DFT results

Within PET-OMat-S (machine-learned potential), PdAgCoIn [P3m1] is found to have a Hill-averaged shear modulus GH of 28.67 GPa, a Young's modulus E in the Hill approximation of 78.68 GPa, an elastic constant C11 of 119.5 GPa, an elastic constant C12 of 86.95 GPa, an elastic constant C13 of 85.91 GPa and an elastic constant C33 of 182.9 GPa. Within GFN1-xTB (tight binding), CGe7 [P-43m, cubic] is found to have a Hill-averaged shear modulus GH of 36.43 GPa, a Young's modulus E in the Hill approximation of 95.48 GPa, an elastic constant C11 of 125.3 GPa, an elastic constant C12 of 63.19 GPa and an elastic constant C44 of 40.51 GPa. Cs2SnF6 [Fm-3m] was studied in PET-MAD-S 1.6 (machine-learned potential), where its Hill-averaged shear modulus GH equals 18.48 GPa, its Young's modulus E in the Hill approximation equals 41.25 GPa, its elastic constant C11 equals 43.62 GPa, its elastic constant C12 equals 5.06 GPa, its elastic constant C44 equals 17.96 GPa and its isotropic Poisson ratio (VRH) equals 0.116. FePdRh2 [P4mm, tetragonal] was studied in PET-OMat-S (machine-learned potential), where its Hill-averaged shear modulus GH equals 86.33 GPa, its Young's modulus E in the Hill approximation equals 221.5 GPa, its elastic constant C11 equals 315.5 GPa, its elastic constant C12 equals 65.40 GPa, its elastic constant C13 equals 131.3 GPa and its elastic constant C33 equals 243.8 GPa. Within MACE-MPA-0 (machine-learned potential), CrN2Ta [P-6, hexagonal] is found to have a Hill-averaged shear modulus GH of 56.19 GPa, a Young's modulus E in the Hill approximation of 156.5 GPa, an elastic constant C11 of 271.2 GPa, an elastic constant C12 of 226.2 GPa, an elastic constant C13 of 187.8 GPa and an elastic constant C33 of 479.4 GPa. Within PBE, vacancy-ordered double perovskite Cs2SnCl6 [Fm-3m] is found to have a Hill-averaged shear modulus GH of 4.50 GPa, a Young's modulus E in the Hill approximation of 11.52 GPa, an elastic constant C11 of 13.46 GPa, an elastic constant C12 of 6.27 GPa and an elastic constant C44 of 5.24 GPa. Within MACE-MPA-0 (machine-learned potential), GaInP2 [R3m, rhombohedral] (on the lattice of InGaAs2) is found to have a Hill-averaged shear modulus GH of 29.13 GPa, a Young's modulus E in the Hill approximation of 70.71 GPa, an elastic constant C11 of 81.49 GPa, an elastic constant C12 of 21.75 GPa, an elastic constant C13 of 17.61 GPa and an elastic constant C33 of 94.06 GPa. Within SevenNet-l3i5 (machine-learned potential), In4AlP5 [R3m] is found to have a Hill-averaged shear modulus GH of 37.29 GPa, a Young's modulus E in the Hill approximation of 93.52 GPa, an elastic constant C11 of 117.2 GPa, an elastic constant C12 of 37.39 GPa, an elastic constant C13 of 35.15 GPa and an elastic constant C33 of 120.5 GPa. Na2Se [P6_3/mmc, hexagonal] was studied in PBE+D4, where its Hill-averaged shear modulus GH equals 8.98 GPa, its Young's modulus E in the Hill approximation equals 24.23 GPa, its elastic constant C11 equals 47.15 GPa, its elastic constant C12 equals 39.70 GPa and its elastic constant C13 equals 13.52 GPa. In the lab, Si (Fd-3m) shows a shear modulus of 66.6 GPa (isotropic aggregate from single-crystal data), a Young's modulus of 165 GPa (bulk), a C11 of 165 GPa (diamond, single crystal), a C12 of 64 GPa (cubic, single crystal, 298 K, adiabatic) and a C44 of 79.59 GPa (diamond cubic, single crystal). Within GFN1-xTB (tight binding), Si-I is found to have a Hill-averaged shear modulus GH of 47.11 GPa, a Young's modulus E in the Hill approximation of 119.1 GPa, an elastic constant C11 of 129.4 GPa, an elastic constant C12 of 61.31 GPa and an elastic constant C44 of 58.54 GPa. Within PET-MAD-S 1.6 (machine-learned potential), N6Nb3Ta2Ti [Cm, monoclinic] is found to have a Hill-averaged shear modulus GH of 119.5 GPa and a Young's modulus E in the Hill approximation of 311.2 GPa. W2MoO9 [Cmmm] was studied in PBE, where its Hill-averaged shear modulus GH equals 109.8 GPa, its Young's modulus E in the Hill approximation equals 271.6 GPa, its isotropic Poisson ratio (VRH) equals 0.236, its longitudinal sound velocity vl (polycrystalline) equals 7.599 km/s and its speed of sound (shear waves, polycrystal) equals 4.466 km/s. C2TaV [P4/mmm, tetragonal] (on the lattice of TaNbC2) was studied in PET-OMat-S (machine-learned potential), where its Hill-averaged shear modulus GH equals 142.4 GPa, its Young's modulus E in the Hill approximation equals 345.8 GPa, its elastic constant C11 equals 403.4 GPa, its elastic constant C12 equals 105.0 GPa, its elastic constant C13 equals 104.6 GPa and its elastic constant C33 equals 380.1 GPa. MnP-type CrP [Pnma, orthorhombic] was studied in PET-OMat-S (machine-learned potential), where its Hill-averaged shear modulus GH equals 127.7 GPa and its Young's modulus E in the Hill approximation equals 303.4 GPa. Os2BSb [P21] was studied in SevenNet-l3i5 (machine-learned potential) (remark: doubtful: it relaxed to a cell whose proportions differ from the given one's by over 8%), where its Hill-averaged shear modulus GH equals 53.47 GPa, its Young's modulus E in the Hill approximation equals 145.6 GPa, its isotropic Poisson ratio (VRH) equals 0.362, its longitudinal sound velocity vl (polycrystalline) equals 4.293 km/s, its speed of sound (shear waves, polycrystal) equals 1.998 km/s and its θD^el equals 266.4 K. N2ScY [P4/mmm, tetragonal] was studied in r2SCAN, where its Hill-averaged shear modulus GH equals 142.8 GPa, its Young's modulus E in the Hill approximation equals 341.0 GPa, its elastic constant C11 equals 376.8 GPa, its elastic constant C12 equals 83.89 GPa and its elastic constant C13 equals 95.11 GPa.